Task: estimate the AM05 result for Zr2AuGa (Pmmm).
Answer: formation energy -0.56 eV per atom

Task: estimate the HSE06+D3(BJ) result for AgHS (Aem2) (remark: doubtful: it relaxed to a cell whose proportions differ from the given one's by over 8%).
Answer: computed smallest direct gap 3.624 eV